Within HSE06, CoBrF2 in C2/m is found to have a calculated band gap of 0.00 eV. Within HSE06, Pd1 Rb2 S4 V1 in Fddd is found to have a calculated band gap of 0.84 eV.